First-principles data

rhombohedral GeSb₂Te₄ in R3m, -3% equibiaxial strain in (0001) by rev-vdW-DF2 → volume 30.3 Å³ per atom
P2TaOsO8 in I-4 by DFT (PBE) → volume 10.2 Å³ per atom